Calculated properties

Hf6BP2 (P-62m) by r²SCAN → resistivity times mean free path along worst axis 92.2 ×10⁻¹⁶ Ω m²
K2LaSmS4 (P2/m) by r2SCAN+rVV10 → hole mass (at 2° from a) 0.85 m_e, hole mass (along b) 0.90 m_e, hole mass (at 2° from the normal to the ab plane) 3.5 m_e
Na2HgCl4 (Cmmm) by r2SCAN+rVV10 → hole mass (along b) 1.9 m_e, hole mass (along c) 3.3 m_e, hole mass (along a) 5.5 m_e
A15 V3As (Pm-3n) by r²SCAN → states at the Fermi level 0.40 per eV per atom
EuLa2H8 (Immm) by HSE → calculated least direct gap 1.21 eV
NiNb2Se6 (C2/m) by r2SCAN+rVV10 → electrons per atom (filled shells, Ni 3d) 8.7, band centre from the Fermi level (filled shells, Ni 3d) -1.90 eV, electrons per atom (filled shells, Nb 4d) 4.0, electrons per atom (filled shells, Se 4p) 4.3, band centre from the Fermi level (filled shells, Se 4p) -3.19 eV
Fe4Ni3Pt (Pmma) by r²SCAN → sizes of spin moments (with spin-orbit coupling, Fe) 3.02 μB, sizes of spin moments (with spin-orbit coupling, Ni) 0.80 μB, sizes of spin moments (with spin-orbit coupling, Pt) 0.35 μB, net spin moment (with spin-orbit coupling) 14.13 μB per formula unit
TlMgGd2 (Fm-3m) by r²SCAN → mean Bader charge (Gd) 0.98 e, mean Bader charge (Mg) -0.02 e, mean Bader charge (Tl) -1.94 e
Ru2FeTa (P4/mmm) by r²SCAN → interband ε2 (3 eV) 27, interband ε2 (5 eV) 15
Rh6MnCr2 (C2/m) by r²SCAN → electrons per atom (filled shells, Cr 3d) 4.9, band centre from the Fermi level (filled shells, Cr 3d) -2.08 eV, electrons per atom (filled shells, Mn 3d) 5.5, band centre from the Fermi level (filled shells, Mn 3d) -2.95 eV, electrons per atom (filled shells, Rh 4d) 8.2, band centre from the Fermi level (filled shells, Rh 4d) -2.92 eV
Mn3Co3Cu2O16 (Cm) by r2SCAN+U → mean Bader charge (Cu) 1.42 e, mean Bader charge (Co) 1.67 e, mean Bader charge (Mn) 2.01 e, mean Bader charge (O) -0.87 e
Ti2Zr5Hf (Immm) by r²SCAN → mean Bader charge (Hf) 0.17 e, mean Bader charge (Zr) 0.08 e, mean Bader charge (Ti) -0.28 e
PdGeTe3 (C2/m) by r2SCAN+rVV10 → shear modulus 13.6 GPa, Young's modulus 34.5 GPa, Poisson ratio 0.27, density 6.18 g/cm³, hydrostatic bulk modulus 21.2 GPa, universal anisotropy index 2.5
C16H20Br6N6O2Re (P-1) by HSE → calculated band gap 2.94 eV
GaZnAg (I4mm) by r²SCAN → states at the Fermi level per eV per atom of its element (Ag 4d) 0.046, states at the Fermi level per eV per atom of its element (Zn 3d) 0.006, states at the Fermi level per eV per atom of its element (Ga 4s) 0.075, states at the Fermi level per eV per atom of its element (Ga 4p) 0.34
Cu3SiS4 (Pmn2_1) by r²SCAN → resistivity times mean free path along worst axis 31.3 ×10⁻¹⁶ Ω m²